DFT results

DyWB4 (space group Pbam), (010) surface, 5.8 Å film; DFT (PBEsol); surface energy per unit area 2.84 J/m²
BaH2TeO2F4 (100) (space group Pmn2_1), 16.4 Å film; r2SCAN meta-GGA; surface energy per unit area 0.22 J/m²